First-principles data

According to ωB97M-V/SMD//B3LYP-D4, TS3 of the aqueous Si(NH2)2(OH)-NHSiH3 + NH3 reaction (Si–N cleavage, cluster model of SiN_x) (3 further explicit waters, etchant at 1 mol/L, associative path; at this point: H transfer) has a Si-N Wiberg bond order (bond to the leaving group) of 0.40, an intrinsic atomic orbital charge on the central Si of 1.72 e and an intrinsic atomic orbital charge on the leaving N of -0.94 e.